Simulation summary

Task: estimate the diffusion Monte Carlo on cohesion (with LDA's fixed nodes) result for NH4AlF4 [P42/mbc].
Answer: cohesive energy E_coh from diffusion quantum Monte Carlo 4.29 eV per atom